the reaction H2O* → OH* + H* on Ru(0001) precovered with 1.9 chd per nm², 1.59 nm² cell, chd: 1,3-cyclohexadiene by RPBE//rev-vdW-DF2 (remark: the clean surface's cell may differ in width) -> ETS(covered) − ETS(clean), both relative to the gas phase -0.04 eV
CH3CH2I(ads) → C2H5(ads) + I(ads) on acetylacetonate-covered Mo(110) (2.3 ligands/nm²), 1.75 nm² cell, acac: acetylacetonate by RPBE//rev-vdW-DF2 (remark: the layer has a lower arrangement that the search missed; the clean surface's cell may differ in width) -> ETS(covered) − ETS(clean), both relative to the gas phase 1.58 eV
reaction Rh(C2H4)2(Cp)* → Rh(C2H4)2* + (Cp)* on Rh(111) precovered with 1.9 (Cp) per nm², surface cell area 1.57 nm² by optB88-vdW//rev-vdW-DF2 (remark: the same calculation in rev-vdW-DF2 missed its lab check on clean surfaces' barriers; the clean surface's value is doubtful; only an estimate, as no saddle converged) -> ETS(covered) − ETS(clean), both relative to the gas phase 0.60 eV
the reaction Ir(EtCp)(cod)* → Ir(cod)* + (EtCp)* on Ir(211) precovered with 5.5 H per nm², 1.82 nm² cell, cod: 1,5-cyclooctadiene by optB88-vdW//rev-vdW-DF2 (remark: the same calculation in rev-vdW-DF2 missed its lab check on clean surfaces' barriers; the barrier may be far too high, as the path may not begin at the reactant's lowest pose; the clean surface was searched harder than the layer; DFT didn't follow the whole path; it binds differently on the clean surface) -> ETS(covered) − ETS(clean), both relative to the gas phase 3.11 eV
AlH(CH3)2* → AlH(CH3)* + CH3* on Cp-precovered (3.0 nm⁻²) Al/Sc-terminated Al3Sc(111), surface cell area 2.03 nm² by r2SCAN+rVV10//rev-vdW-DF2 (remark: the same calculation in rev-vdW-DF2 missed its lab check on clean surfaces' barriers; the surface itself rearranges; may include a further rebuilding of the surface; the clean surface's cell may differ in width) -> ETS(covered) − ETS(clean), both relative to the gas phase 0.61 eV